Calculated properties

## In5As3SO2 (Pmm2)
PBEsol+D3(BJ) results
remark: doubtful: it includes the strain energy of another functional's geometry
energy of mixing from In5As3S3 and In5As3O3 in the Pmm2 structure: 20.58 meV/atom